Formula	Symmetry	Functional	Volume [Å³ per atom]
Li5Fe3Ga2O10	Pm, #6	r2SCAN+U	10.8